Calculations on a pair made of Mg at the Al position and Zr at the Al position (Mg_Al–Zr_Al) in w-AlN (charge -1, spin 1/2, about Cs symmetry, nucleus: N with 3 Al at 1.86 to 1.87 Å and 1 Zr at 2.25 Å, 2.25 Å from the atom with the most spin) with HSE06 hybrid DFT yield a smallest-magnitude principal value of the ¹⁴N hyperfine tensor of 0.24 MHz, a nitrogen-14 hyperfine interaction tensor eigenvalue with the middle absolute value of -4.00 MHz, a largest-magnitude principal component of the nitrogen-14 hyperfine interaction of -4.45 MHz and a core-polarization correction to the ¹⁴N Fermi-contact hyperfine coupling of -0.51 MHz.

With HSE06 hybrid DFT, we obtain for Sc at the Si position (Sc_Si) in beta-Si3N4 (charge 0, spin 1/2, about Cs symmetry, nucleus: N with 3 Si at 1.71 to 1.74 Å, 2.74 Å from the atom with the most spin, mean of 2 alike) a smallest-magnitude principal value of the ¹⁴N hyperfine tensor of -1.09 MHz, a nitrogen-14 hyperfine interaction tensor eigenvalue with the middle absolute value of -1.10 MHz, a largest-magnitude principal component of the nitrogen-14 hyperfine interaction of 3.19 MHz and a core-polarization correction to the ¹⁴N Fermi-contact hyperfine coupling of -1.24 MHz.